hexagonal Nb4Pd3 (space group P6/mmm); r2SCAN+D3(BJ)-ATM; calculated band gap: 0.0 eV
monoclinic K4CuAgSbBi (space group Cm), +1% uniaxial strain parallel to [001]; PBEsol; harmonic mean of the directional hole effective masses: 1.285 m_0; strain energy per atom: 0.144 meV atom⁻¹; tension-positive uniaxial stress: 0.175 GPa
monoclinic Na4MgSi2Se6 (space group C2), -1% uniaxial strain parallel to [100]; r2SCAN; me*: 0.76 m_0
cubic TaRhCoZn (space group F-43m); MN12-SX; net spin moment: 0.2 μB per atom